Simulation summary

[vdW-DF2] AlScBa3O6 (space group I4mm, #107) (remark: doubtful: it includes the strain energy of another functional's geometry): energy relative to the Cmcm ordering = 40.92 meV/atom
[DFT-LDA] AgNCO (space group Cm, #8) (remark: doubtful: it includes the strain energy of another functional's geometry): energy relative to the Cmcm ordering = 23.96 meV/atom
[DFT-LDA] Cu2LaAsP (space group Cmmm, #65) (remark: doubtful: it includes the strain energy of another functional's geometry): energy relative to the Cmcm ordering = 1.439 meV/atom
[PET-OMAD-S (machine-learned potential)] Zr3GeP (space group P1, #1), ordered, space group Cm, 38% unlike pairs: energy relative to the Cmcm ordering = 108.4 meV/atom
[PET-MAD-S 1.6 (machine-learned potential)] Ga2SrBa (space group P-1, #2), ordered, space group P-1, 67% unlike pairs (remark: doubtful: the cells may differ in a second way, such as a distortion that only some of them made, so their differences needn't come from the stated change): energy relative to the Cmcm ordering = -7.026 meV/atom
[r2SCAN meta-GGA] BaCaZnSe3 (space group P1), P1 order with 61% unlike pairs: energy relative to the Cmcm ordering = 46.36 meV/atom